With r2SCAN+rVV10, we obtain for a Si atom (in SiH2; bonded to 2 H, and to 2 N of the surface) of reacted SiH2I2 (split into SiH2 (on N) and 2 × I (with no bond to the surface)) on TiN(111) with a complete NH monolayer at the would-be N positions (coverage 1.08 per nm²) (remark: an idealized termination; other products may be lower) a shortest Si–H bond length of 1.47 Å, a longest Si–H bond of 1.48 Å, a Si–N(surf) bond length of 1.79 Å and a height above the topmost non-hydrogen atom of the adsorbate-free surface of 1.4 Å.
With r2SCAN+rVV10, we obtain for a Si atom (in SiH2; bonded to 2 H, and to 2 O of the surface) of the adsorbed product of the step SiH3* → SiH2* + H* (earlier: SiH3(NiPr2) dissociates at its bond to NiPr2) on clean (101) face of TiO2 in the anatase structure (coverage 0.86 per nm²) (remark: the product may have lower forms) a shortest Si–H bond length of 1.47 Å, a longest Si–H bond of 1.50 Å, a smallest r(Si–O) to a substrate atom of 1.64 Å, a maximum bond length r_max(Si–O_surf) of 1.65 Å and a height above the topmost non-hydrogen atom of the adsorbate-free surface of 0.9 Å.
With r2SCAN+rVV10, we obtain for a Si atom (bonded to 3 H and N; one of 3 alike) of intact adsorbed trisilylamine on beta-Si3N4 (0001) (clean surface) (coverage 0.67 per nm²) (remark: the surface is metastable, as it has a lower form; at best metastable, as a reacted form is lower) a shortest Si–H bond length of 1.47 Å, a longest Si–H bond of 1.54 Å, an interatomic distance between bonded Si and N atoms of 1.73 Å and a height above the topmost non-hydrogen atom of the adsorbate-free surface of 1.9 Å.
With r2SCAN+rVV10, we obtain for a Si atom (in SiH3; bonded to 3 H, and to O of the surface) of reacted SiH4 (split into SiH3 (on O) and H (on Zn)) on hydroxylated wurtzite ZnO(0001) with a bridging OH density of 5.6 × 10¹⁴ cm⁻² (coverage 0.92 per nm²) (remark: the slab has an unscreened polarization field; other products may be lower) a shortest Si–H bond length of 1.48 Å, a longest Si–H bond of 1.51 Å, a Si–O(surf) bond length of 1.61 Å and a height above the topmost non-hydrogen atom of the adsorbate-free surface of 1.6 Å.
With r2SCAN+rVV10, we obtain for a Si atom (in SiH3; bonded to 3 H, and to O of the surface) of the adsorbed product of the step O-H* + SiH3(NiPr2) → O-SiH3* + HNiPr2 on (3OH + H2O)/GaN(0001) with one adsorbate on each top-layer Ga (coverage 0.95 per nm²) (remark: the slab has an unscreened polarization field; the surface is metastable, as it has a lower form; the product may have lower forms) a shortest Si–H bond length of 1.48 Å, a longest Si–H bond of 1.50 Å, a Si–O(surf) bond length of 1.61 Å and a height above the topmost non-hydrogen atom of the adsorbate-free surface of 1.5 Å.